First-principles data

With r2SCAN, we obtain for a dilute Al impurity in Co<sub>4</sub>Ir<sub>3</sub> (Immm) a heat of solution of Al of -1.62 eV, a heat of solution of Al at saturation of 0.45 eV and a change of volume by one atom of Al of 3.5 Å³.
Calculations on a dilute Al impurity in MnP-type palladium monosilicide (Pnma) with r2SCAN yield a heat of solution of Al of -0.78 eV, a heat of solution of Al at saturation of 0.05 eV and a change of volume by one atom of Al of 0.5 Å³.